Computed values

Compound	Space group	Functional	ε_∞ (HSE06)
Hg2Nb2O6Se	I-42d	HSE06, on the structure from r²SCAN	5.97
Li4ICl3	Pm-3m	HSE06, on the structure from r²SCAN+rVV10	3.08
LiZnSb	F-43m	HSE06, on the structure from r²SCAN+rVV10	13.65
Sr(ClO2)(IO3)	Cm	HSE06, on the structure from r²SCAN	2.78